Crystal, Case, Method, Remark, Mean C-Ti bond length to the surface [Å], Mean charge of a molecule's largest adsorbed fragment from Bader analysis [e], "Inhibitor-induced change in the dipole moment of the cell, relative to the uninhibited surface, positive if its positive end points away from the surface [e Å]"
pristine TiN(100), "inhibitor layer of 1-hexene (bound by BuCHCH2 → C6H11* + ½ H2), supercell area 1.78 nm², surface density 0.6 molecules per nm²", r²SCAN+rVV10, this layer may not form, 2.43, -0.61, -0.11